Computed values

Pb single atom + V_S(top) in free-standing 1H-WS2 monolayer, activated state for permeation through the membrane; r²SCAN+rVV10; E_def(sheet): 8.56 eV
one Zr atom on a free-standing pristine MoS2 monolayer with the trigonal prismatic 1H structure, activated state for permeation through the membrane; r²SCAN+rVV10; E_def(sheet): 8.49 eV
one Ir atom on free-standing monolayer 1H-MoS2 with two neighbouring S vacancies in the upper face, at the transition state for passing through; r²SCAN+rVV10 (remark: the highest hop lies on one face, not in the crossing); E_def(sheet): 0.18 eV
one Bi atom on free-standing monolayer GaS with one S vacancy in the upper face, at the transition state for passing through; r²SCAN+rVV10; E_def(sheet): 5.66 eV
one Ir atom on free-standing monolayer h-BN with a V_B + 3 O complex (single B vacancy, 3 rim atoms replaced by O), activated state for permeation through the membrane; r²SCAN+rVV10; E_def(sheet): 4.03 eV
one Zn atom on a substrate-free 1T-PtSe2 single layer with an isolated Se vacancy in the upper atomic plane of Se, activated state for permeation through the membrane; r²SCAN+rVV10; E_def(sheet): 4.57 eV
one Sb atom on a free-standing 1H-WSe2 sheet with a WSe3 vacancy complex cut from the top side, three Se neighbours of the missing W being absent, activated state for permeation through the membrane; r²SCAN+rVV10; E_def(sheet): 1.90 eV
one Bi atom on free-standing pristine monolayer 1H-MoSe2, at the transition state for passing through; r²SCAN+rVV10; E_def(sheet): 7.24 eV